Computed values

Al3N2As in Cm, No. 8, Te_As, 1 in 5
functional: PBE
density of states within about 0.4 eV of the Fermi level: 0.120 states/eV per atom

ordered Ge0.5Si0.5O2 in Cmmm, No. 65, N_O (next to 1 Ge and 2 Si), under +1% of biaxial strain in the (001) plane ({001} on the underlying tetragonal axes), 12.5% N
functional: PBEsol
net spin moment of the cell: 1 μB

Sc5AlN6 in P31m
functional: PET-OMat-S (machine-learned potential)
volume: 13 Å³ per atom

ordered Si0.5Ge0.5 in Pmma, No. 51, (001) surface, 22.2 Å film, hydrogen-capped
functional: HSEsol
electron affinity: 3.6 eV

Ba2ZrTiO6 in Fm-3m, No. 225, substitutional vanadium impurity at the Zr site, 1 in 4
functional: PBEsol
net spin moment of the cell: 1 μB
largest spin moment on one atom: 0.578 μB

FeB-type TiSi in Pnma, No. 62, (100) surface, 16.3 Å film
functional: PW91
remark: doubtful: it includes the strain energy of another functional's geometry
surface energy: 2.4 J/m²

Mg3H2Cl4, (100) surface slab, about 7 Å thick (on the ordered crystal's own axes), with I for the outermost Cl
functional: HSE06@PBE
calculated smallest direct gap: 3.375 eV

GeSi2N4 in P21/m, (010) surface, 4.5 Å film
functional: PBE
electron affinity: 5.3 eV